Calculated properties

Task: estimate the DD-PBE0 on HSE06 geometries result for the V(Ga)-Sn(Ga) complex in zinc blende GaAs (defect charge 0, total spin 1, approximate point group Cs) (remark: probably depends on the cell's size).
Answer: net spin on all the As atoms 1.70 electrons, net spin on all the Ga atoms 0.30 electrons and net spin on all the Sn atoms 0.01 electrons